crystal & symmetry & case & method & remark & result \\
\hline
ZrSi2 (zirconium disilicide) & Cmcm & Cr in solid solution, rich limits set by the pure elements or spontaneous vacancies, ignoring other compounds & PBEsol on r2SCAN geometries & the same calculation in r2SCAN missed its lab check; may not be converged with the cell's size; this route is in doubt & equilibrium E_a for Zr-vacancy-assisted diffusion from the ground-state site, Zr-rich 10.22 eV; Q (V_Zr mechanism, equilibrium, Si-rich, from the most stable site) 5.66 eV \\
ZrN (zirconium mononitride) & Fm-3m & Sc in solid solution, rich limits set by the pure elements or spontaneous vacancies, ignoring other compounds & PBEsol on r2SCAN geometries & the same calculation in r2SCAN missed its lab check & equilibrium E_a for Zr-vacancy-assisted diffusion from the ground-state site, Zr-rich 7.52 eV; Q (V_Zr mechanism, equilibrium, N-rich, from the most stable site) 4.55 eV \\